DFT results

Calculations on a neutral Rb-on-K antisite in Rb3KAu2Sb2 (Pm) (32-atom cell) with HSE06 hybrid DFT yield a calculated widest gap near the Fermi level of 1.608 eV and a calculated gap between filled and empty levels of 1.608 eV.
Calculations on a 2D slab of ordered PtS1.5Se0.5 with HSE06 hybrid DFT (remark: doubtful) yield an electron affinity of 4.58 eV.